DFT results

Within DFT-PBEsol, In substituting for Ti in ZnTiN2 (space group Pna21) (1 in 8) is found to have a substitution energy of 5.46 eV.

Within DFT (r2SCAN), Pt substituting for Fe in FeSi (space group Pm-3m) (1 in 16) is found to have a substitution energy of 1.53 eV.

Within DFT-PBEsol, a Pt_{In} center in delafossite AgInO₂ (space group R3̄m, No. 166) (sublattice concentration 1/7) is found to have a substitution energy of 3.17 eV.

Within vdW-DF-cx, a Bi_{Ti} center in AlB2-type TiB₂ (space group P6/mmm, No. 191) (sublattice concentration 1/8) (remark: doubtful: it includes the strain energy of another functional's geometry) is found to have a substitution energy of 9.87 eV.

A Na_{Zr} center in ZrS (space group P4/nmm, No. 129) (sublattice concentration 1/16) was studied in PET-OMAD-S (machine-learned potential), where its substitution energy equals 0.73 eV.

A Ga_{Ti} center in Heusler TiCu₂Al (sublattice concentration 1/8) was studied in PET-OMAD-S (machine-learned potential), where its substitution energy equals 1.03 eV.

Within DFT (r2SCAN), Se substituting for C (site 2 of 2) in Lu4B3C4 (space group P2/m) (1 in 16) is found to have a substitution energy of 1.15 eV.

A Ni_{Co} center in CoPtF₆ (space group R3̄, No. 148) (sublattice concentration 1/4) was studied in hybrid DFT (HSE06) (remark: doubtful: it includes the strain energy of another functional's geometry), where its substitution energy equals 0.36 eV.

A Si_{Ga} center (site 3 of 7) in Ga₇P₄As₂Sb (space group R3m, No. 160) (sublattice concentration 1/21) was studied in r2SCAN+SOC (remark: doubtful: it includes the strain energy of another functional's geometry), where its substitution energy equals 1.79 eV.

Within DFT-PBEsol, a Lu_{La} center in La₂Ir₄CuP₃ (space group P4̄m2, No. 115) (sublattice concentration 1/6) is found to have a substitution energy of 0.34 eV.

Within optB88-vdW, I substituting for Te in Pd2BiTe3 (space group P-3m1) (1 in 18) (remark: doubtful: it includes the strain energy of another functional's geometry) is found to have a substitution energy of -0.03 eV.

A Pb_{Ti} center in L12 TiRh₃ (sublattice concentration 1/8) was studied in DFT (r2SCAN), where its substitution energy equals 2.86 eV.